DFT results

| crystal | symmetry | system | theory | result |
|---|---|---|---|---|
| YMg2Pt9 | R-3m | - | r²SCAN | avg. Bader charge (Y) 1.95 e; avg. Bader charge (Mg) 1.67 e; avg. Bader charge (Pt) -0.59 e |
| Na2InNpCl8 | P-1 | - | r²SCAN+rVV10 | hole effective mass along a direction 5° from [110] 15 mₑ |
| Sc7As3 | P6_3mc | - | r²SCAN | V_zz(As) -7.16 ×10²¹ V/m²; EFG asymmetry parameter η at the As site 0.61; magnitude of the As quadrupole coupling constant 53.9 MHz; highest zero-field quadrupole resonance frequency of the As nuclei 28.6 MHz |
| PdPt3As | Cmcm | - | r²SCAN | maximum ρλ over the transport axes 12.9 ×10⁻¹⁶ Ω m² |
| CsLaMgSe3 | Cmcm | - | r²SCAN+rVV10 | V_zz(Cs) 2.82 ×10²¹ V/m²; EFG asymmetry parameter η at the Cs site 0.01; magnitude of the Cs quadrupole coupling constant 0.234 MHz; highest zero-field quadrupole resonance frequency of the Cs nuclei 0.050 MHz; V_zz(La) 7.50 ×10²¹ V/m²; EFG asymmetry parameter η at the La site 0.40 |
| Sc5Ni4Pt | P4/mmm | - | r²SCAN | density of states at the Fermi energy 0.63 per eV per atom |
| Tb2Al | Pnma | - | r²SCAN | interband imaginary permittivity ε″ at 3 eV 14; interband imaginary permittivity ε″ at 5 eV 5.0 |
| BaCu5Ga2 | Immm | - | r²SCAN | interband imaginary permittivity ε″ at 0.5 eV 72; interband imaginary permittivity ε″ at 0.75 eV 56; interband imaginary permittivity ε″ at 1 eV 41; interband imaginary permittivity ε″ at 1.25 eV 34; interband imaginary permittivity ε″ at 1.5 eV 30; interband imaginary permittivity ε″ at 2 eV 9.3 |
| Ti2IrGa | Cmmm | - | r²SCAN | calculated SOC-corrected band gap 0.00 eV |
| Ti3Ta2Nb2 | C2/m | - | r²SCAN | bulk elastic modulus 148 GPa |
| Al2SeSBr2 | Cm | - | r²SCAN+rVV10 | V_zz(Se) 4.79 ×10²¹ V/m²; EFG asymmetry parameter η at the Se site 0.44; V_zz(S) -4.64 ×10²¹ V/m²; EFG asymmetry parameter η at the S site 0.83; magnitude of the S quadrupole coupling constant 7.78 MHz; highest zero-field quadrupole resonance frequency of the S nuclei 4.31 MHz |
| La2Rh2Cu | Immm | - | r²SCAN | avg. Bader charge (La) 1.32 e; avg. Bader charge (Rh) -1.15 e; avg. Bader charge (Cu) -0.34 e |
| Mg2V2O7 | C2/m | - | r²SCAN | Pugh's ratio B/G 2.52; longitudinal wave velocity 7.27 km/s; shear wave velocity 3.70 km/s; mean sound speed 4.15 km/s; θ_Debye 539 K; glass limit of κ_lat 1.6 W m⁻¹ K⁻¹ |
| Mg7In | I4/mmm | - | r²SCAN | plasma energy ħω_p 7.15 eV; Fermi velocity v_F (rms) 11.1 ×10⁵ m/s; product of electrical resistivity ρ and carrier mean free path λ 11.0 ×10⁻¹⁶ Ω m²; lowest plasma frequency ω_p 6.41 eV; maximum plasma frequency 7.49 eV; ρ_0λ along the best axis 10.1 ×10⁻¹⁶ Ω m² |
| double perovskite Sr2SmSbO6 | - | - | r²SCAN shifted to the HSE06 gap | long-wavelength refractive index 1.88; electronic part of the relative permittivity (ε_el) 3.54; index of refraction n for 589 nm light 1.91; Δn(λ → ∞) 0.012; optical anisotropy Δn (589 nm) 0.012; Abbe no. 46 |
| MnPt5Se | P4/mmm | - | r²SCAN | nearest-neighbour bond length d(Pt–Se) 2.62 angstrom; nearest-neighbour bond length d(Mn–Pt) 2.77 angstrom; closest Pt–Pt contact distance 2.77 angstrom |
| LaNiSb | P-6m2 | - | r²SCAN | interband imaginary permittivity ε″ at 0.5 eV 4.9; interband imaginary permittivity ε″ at 0.75 eV 4.9; interband imaginary permittivity ε″ at 1 eV 31; interband imaginary permittivity ε″ at 1.25 eV 27; interband imaginary permittivity ε″ at 1.5 eV 20; interband imaginary permittivity ε″ at 2 eV 11 |
| RbYBe2Cl8 | R-3 | - | r²SCAN with spin–orbit coupling | spin splitting of the valence band 0.00 meV; linear-in-k valence-band spin-splitting parameter 0.00 eV Å; energy separation of the spin-split conduction bands 0.00 meV; SOC-induced spin-splitting parameter α (conduction band) 0.00 eV Å |
| Y4Ir3Cu | P4/mmm | - | r²SCAN | ΔH_f -0.73 eV/atom |
| LaYNi2Al4 | Amm2 | - | r²SCAN | color coordinate L* 78; CIELAB a* (+ red, − green) 0.00; CIELAB b* 4; CIELAB chroma 4 |
| CaRhAg | Imma | - | r²SCAN | elastic modulus c44 49.5 GPa; elastic modulus c55 52.5 GPa; elastic modulus c66 31.0 GPa |
| NaNpH2Cl8 | P-1 | - | r²SCAN+rVV10 | elastic modulus c11 18.7 GPa; elastic modulus c12 4.5 GPa; elastic modulus c13 6.7 GPa; elastic modulus c22 16.5 GPa; elastic modulus c23 5.3 GPa; elastic modulus c33 26.5 GPa |
| Rb4Au2SbP | Amm2 | 121Sb Mössbauer resonance | r²SCAN+rVV10 | isomeric shift of Sb referred to InSb 1.23 mm/s; quadrupolar coupling constant at the Sb nucleus 6.05 mm/s; V_zz(Sb) -13.8 ×10²¹ V/m²; EFG asymmetry parameter η at the Sb site 0.34 |
| La2Bi2OS4F | P-4m2 | - | r²SCAN | mean atomic volume 22.1 Å3/atom |
| Rb3Bi2UTe6 | C2/m | - | r²SCAN+rVV10 | maximum spin moment within an atomic sphere 2.82 μB |
| Zn2MnPN4 | I-42m | - | r²SCAN | shear modulus 93.8 GPa; Young's modulus of elasticity 241 GPa; Poisson's ratio σ 0.29; theoretical density 5.30 g/cc; K 187 GPa; universal anisotropy index A^U 0.47 |
| EuThGe2O7 | C2 | - | HSE06 | calculated lowest direct bandgap 1.58 eV |
| Cs2RuBr5Cl | I4mm | - | HSE06 | calculated lowest direct bandgap 1.71 eV |
| La2Br5 | P21/m | - | r²SCAN+rVV10 | pressure derivative of the band gap -27.8 meV/GPa; calculated derivative of the band gap with respect to ln V 0.79 eV; calculated change in the smallest direct energy gap per unit volumetric strain 0.05 eV; d ln μ/d ln V of the magnetic moment μ 0.08; K 28.2 GPa |
| La2ScAu4Al3 | P-4m2 | - | r²SCAN | nearest-neighbour bond length d(Au–Al) 2.50 angstrom; nearest-neighbour bond length d(Sc–Au) 2.71 angstrom; nearest-neighbour bond length d(La–Au) 3.38 angstrom |
| LaBe3P3 | Pnma | - | HSE06 | calculated band gap 0.00 eV |
| Tl3Al2F9 | R-3c | - | r²SCAN | mean atomic volume 15.4 Å3/atom |